Simulation summary

Ba2LaO6Ta (space group R-3) (-1.5% biaxial strain in (11-20), no Poisson relaxation) was studied in DFT-HSE06 (remark: doubtful: the cells may differ in a second way, such as a distortion that only some of them made, so their differences needn't come from the stated change), where its electron band mass equals 0.75 m₀.

Within DFT-HSE06, Al4As4SZn (space group R3m) (-3.6% biaxial strain in (0001), no Poisson relaxation) is found to have an electron band mass of 0.32 m₀.

Ag3PTe2S2 (space group Pc) was studied in DFT-r2SCAN, where its electron band mass equals 0.26 m₀.

Within MS0, Ag2CdSiSe4 (space group I-42m) is found to have an electron band mass of 0.11 m₀.